Simulation summary

C15b Laves phase MgCu4Sn, Bi-on-Sn substitution (Bi_Sn), 1 of 4 replaced by PBE -> lattice constant a 7.127 Å, mean distance from the doped site to its 16 nearest neighbours 3.031 Å, change in volume per atom 1.713 %
B2 NiAl in Pm-3m, neutral Al vacancy, 32-atom cell, Ni-rich by r²SCAN -> formation energy 1.4 eV
tetragonal Cu2 Fe1 N1 Pd1 in P4/mmm by PBE -> density of states within about 0.4 eV of the Fermi level 0.531 states/eV per atom, spin polarisation near the Fermi level -69.15 %, largest spin moment on one atom 2.571 μB
AlB2-type scandium diboride (11-20) in P6/mmm, 10.9-Å-thick slab by PBEsol -> mean distance to the nearest neighbour 1.979 Å, distance between the film's outermost nuclei 9.538 Å, shortest distance between two atoms 1.625 Å
orthorhombic Hf2 N3 Nb1 (001) in Cmcm, 4.5-Å-thick slab by LDA -> calculated band gap 0.0 eV
rhombohedral ordered Ge1.5Si1.5N4 in R3, neutral missing N atom (V_N) (next to 2 Ge and 1 Si), 28-atom supercell by PBE -> net spin moment of the cell 1 μB, largest spin moment on one atom 0.189 μB
tetragonal ordered Ge0.8Si0.2 in I-4m2, Mn-on-Si substitution (Mn_Si), 1 of 6 replaced by MACE-MPA-0 (machine-learned potential) -> substitution energy 1.4 eV
orthorhombic ordered PbSe0.5Te0.5 (110) in Pmc2_1, 15.9-Å-thick slab by PBEsol (remark: doubtful) -> surface energy 0.1 J/m²